With G0W0@r2SCAN + r2SCAN relaxation energies, we obtain for a substitutional Se impurity at the N site (SeN) in α-trisilicon tetranitride [P31c] (on the 6c site with 3 Si neighbours at a mean 1.73 Å) (remark: an unsure finite-size correction; a charge may not be stable; the host's gap may be too narrow; not converged with the cell's size; not checked against measurements) an ε(2-/3-) − E$_v$ of 5.31 eV.
Calculations on a Zn atom (bonded to 4 O; 3.66 Å from the defect) at interstitial H (charge +1; as a hydroxyl; nearest metals Ga at 2.3 Å, Ga at 2.5 Å, In at 3.2 Å, Ga at 3.4 Å and In at 3.5 Å) in a-InGaZnO$_4$ model prepared by cooling at 270 K/ps with LAK on r2SCAN geometries (remark: such values missed their lab check; a learned potential made the glass; includes a lasting rearrangement of the glass) yield a ⁶⁷Zn quadrupolar coupling constant C_Q of 19.2 MHz.
Calculations on the gas-phase electron-impact dissociative ionization Ga(allyl) + e⁻ → Ga⁺ + allyl + 2e⁻ with r2SCAN-D4//ωB97X-D3(BJ) (remark: not checked against measurements) yield a 0 K thermochemical threshold energy of 8.35 eV.
Calculations on a free-standing (100) film of 6 cation layers cut from antipolar orthorhombic (Pbca) HfO2 (indexed on a 10.0 × 5.2 × 5.0 Å cell, with 1 H2O taken up on each face per 26 Å² cell) with HSE06 on r2SCAN+rVV10 geometries (remark: not checked against measurements; sensitive to the arrangement of H; the k-mesh can miss a band edge) yield a mean ionization potential (IP) of the top and bottom surfaces of 7.61 eV, an E$_{vac}$ − E$_{CBM}$ averaged over both faces of 1.69 eV and a calculated band gap E$_g$ (counting any surface states) of 5.92 eV.
Calculations on an adlayer of NH2 on N-terminated ε-TaN(10-11) (1.12 nm² cell) with r2SCAN+rVV10//rev-vdW-DF2 (remark: not checked against measurements) yield a mean reaction energy per adsorbate for forming the adlayer from NH$_3$(g) and H$_2$(g), at 0.9 nm⁻² of -2.09 eV, a mean reaction energy per adsorbate for forming the adlayer from NH$_3$(g) and H$_2$(g), at 3.6 nm⁻² of -2.03 eV, a mean reaction energy per adsorbate for forming the adlayer from NH$_3$(g) and H$_2$(g), at 7.1 nm⁻² of -1.60 eV, a mean reaction energy per adsorbate for forming the adlayer from NH$_3$(g) and H$_2$(g), at 8.9 nm⁻² of -1.36 eV, a mean reaction energy per adsorbate for forming the adlayer from NH$_3$(g) and H$_2$(g), at 9.8 nm⁻² of -1.21 eV and a mean reaction energy per adsorbate for forming the adlayer from NH$_3$(g) and H$_2$(g), at 10.7 nm⁻² of -1.06 eV.
With r2SCAN+rVV10, we obtain for the reaction AsH2* + H* → AsH* + H2(g) (elimination from an adsorbed fragment; the group's H leaves with the other site's H) at a threefold atom at the trench's edge and the dimer atom that it bears (Ga-AsH2 and As-H) on otherwise clean GaAs(001)-β2(2×4) surface (2.55 nm² cell) (remark: not checked against measurements; the path's product lies well above the lowest) an energy of reaction to the separated products of 1.70 eV, a reaction energy with products still adsorbed of 1.67 eV and a desorption energy of the volatile product of 0.03 eV.
With r2SCAN on r2SCAN+rVV10 geometries, we obtain for a surface W atom (bonded to 10 W, and to O and Mo of the adsorbate; level with the adsorbate-free surface's top heavy atom; one of 3 alike) beside the adsorbed product of the step MoO2Cl* → MoO2* + Cl* (earlier: MoO2Cl2 dissociates at its bond to Cl) on adsorbate-free W(110) (coverage 0.88 per nm²) (remark: the product may have lower forms) a net Bader charge of the tungsten atom in the ground state of 0.30 e, a net Bader charge of the core-ionized tungsten atom, core-hole charge included of -0.29 e and a CLS_max − CLS_min for W 4f7/2 over like atoms (initial state) of 0.30 eV.
Calculations on the dissociation of adsorbed CH$_3$N(CH$_3$)CH$_2$CNCH$_3$ into adsorbed CH$_3$NCCH$_2$ and N(CH$_3$)$_2$ on the Si-terminated CoSi$_2$(111) surface with harmonic transition-state theory on r2SCAN+rVV10//rev-vdW-DF2 (remark: the same calculation in rev-vdW-DF2 missed its lab check on barriers) yield a log10 of the forward rate constant in s⁻¹ at 200 °C of 6.0, a log10 of the forward rate constant in s⁻¹ at 300 °C of 7.4, a log10 of the forward rate constant in s⁻¹ at 400 °C of 8.4 and a log10 of the reverse rate coefficient in s⁻¹ per surface site at 300 °C, for unit coverages of the reacting species of 0.9.
Calculations on the reaction Si-CH3 + HBr → Si-Br + CH4 of one molecule with one Si-CH3 bond in organosilica glass (SiCOH) with Si:CH3 = 3:2 (model composition Si$_{27}$C$_{18}$O$_{45}$H$_{54}$) (at one 1.83 Å bond picked as typical, with the attacked Si bonded to 3 O and 1 C, and the leaving C to 3 H and 1 Si at angles of 109°, 110° and 113° to the bond) with r2SCAN on r2SCAN+rVV10 geometries (remark: the same calculation in r2SCAN+rVV10 missed its lab check on reaction energies; the glass is a bond-switching model) yield a reaction energy E$_{rxn}$ (w.r.t. the isolated molecule and bare glass, by-product outgassed, negative if downhill) of -0.90 eV.
With HSE06 (partly with r2SCAN force constants) + T-matrix and Boltzmann transport, we obtain for interstitial Fe (Fe$_\text{i}$) in 3C-carborundum [F$\bar{4}$3m] (charge +2, no free-carrier scattering, 1e20 defects/cm³) (remark: the same calculation in r2SCAN missed its lab check on dopants that give free carriers; the defect's scattering is probably a little low) an average phonon-defect scattering rate at 2 THz due to force-constant changes only of 0.035 ns⁻¹, an average phonon-defect scattering rate at 3 THz due to force-constant changes only of 0.20 ns⁻¹, an average phonon-defect scattering rate at 4 THz due to force-constant changes only of 0.71 ns⁻¹, an average phonon-defect scattering rate at 6 THz due to force-constant changes only of 5.2 ns⁻¹, an average phonon-defect scattering rate at 8 THz due to force-constant changes only of 65 ns⁻¹ and an average phonon-defect scattering rate at 12 THz due to force-constant changes only of 110 ns⁻¹.
Calculations on the aqueous cleavage of the Si-Si bond of Si(BH3⁻)(SiH3)(OH)-SiH3 (a cluster model of silicon with boron) by HF (3 further explicit waters, etchant at 1 mol/L, direct path with no adduct) with ωB97M-V/SMD//B3LYP-D4 (remark: this method missed its lab check) yield a gas-phase electronic energy term in the Gibbs free energy barrier ΔG‡ at 25 °C of 40.5 kJ mol⁻¹, a contribution of implicit solvation to the free energy of activation at 25 °C of -5.0 kJ mol⁻¹, a ZPE contribution to ΔG‡ at 25 °C of 8.1 kJ mol⁻¹, a thermal enthalpy part of the Gibbs energy barrier at 25 °C of -2.0 kJ mol⁻¹ and an activation entropy term −TΔS‡ at 25 °C of 55.6 kJ mol⁻¹.
Calculations on an intact N$_2$ molecule in the interstitial space of amorphous In–Ga–Zn oxide (In/Ga/Zn = 3/2/1) (at a site beside a void where it rests at charge 0 as an N2 molecule, with N bonded to no metal, and N bonded to no metal, Fermi level at the conduction band minimum, against N2 gas) with HSE06 (relaxed in HSE06) (remark: a learned potential made the glass; not checked against measurements; without dispersion; one site in one model) yield a ΔE$_f$ (charge 0) of 1.64 eV.